crystal; symmetry; method; remark; hole conductivity effective mass (directional harmonic mean) [mₑ]
Na₂KCsTe₂; P3̄m1; MS-PBEl; -; 0.863
SnAgFrCl₆; P312; HSE06; doubtful; 6.568